Calculated properties

[r2SCAN+rVV10] unsupported (111) nanosheet comprising 5 cationic layers of orthorhombic Pca21-HfO2, biaxially strained by -3%, bare surfaces, polar axis [001], surface polarity assigned as cut (remark: not checked against measurements): in-plane stress along the cell's 6.89 Å edge (of the equally strained bulk crystal, positive if tensile) = -13.88 GPa, in-plane stress perpendicular to the cell's 6.89 Å edge (of the equally strained bulk crystal, positive if tensile) = -15.97 GPa, in-plane shear stress magnitude along the cell's 6.89 Å edge (of the equally strained bulk crystal) = 1.22 GPa